Q: What does PBE give for the bct In (101) surface (10.8 Å thick layer)?
A: The surface energy γ is 0.3 J/m².
Experiment gives In (I4/mmm) a mean surface energy of 0.63 J/m² (generally measured just below melting point).

Task: estimate the LDA result for the (110) surface of SnSiO4 (I41/amd) (7.0 Å film) (remark: doubtful: it includes the strain energy of another functional's geometry).
Answer: surface energy γ 1.4 J/m²

Q: What does r2SCAN give for the zinc-blende InSb (110) surface (F-43m) (11.7 Å thick layer)?
A: The surface energy γ is 0.4 J/m².

Task: estimate the SevenNet-0 (machine-learned potential) result for the TiNbSi4 (010) surface (Amm2) (3.5 Å thick layer).
Answer: surface energy γ 1.7 J/m²

Task: estimate the PET-OMat-S (machine-learned potential) result for the (10-10) surface of WMoC2 (P-3m1) (7.6 Å film).
Answer: surface energy γ 2.2 J/m²

Q: What does PET-OMAD-S (machine-learned potential) give for the (11-20) surface of LiMoC2 (R-3m) (7.7 Å film)?
A: The surface energy γ is 1.0 J/m².

Task: estimate the PET-OMat-S (machine-learned potential) result for the MnFe2Ni3 (110) surface (Pmmm) (6.1 Å thick layer).
Answer: surface energy γ 2.0 J/m²

Task: estimate the LDA result for the ordered CdSe0.5Te0.5 (11-20) surface (P3m1) (9.1 Å thick layer).
Answer: surface energy γ 0.4 J/m²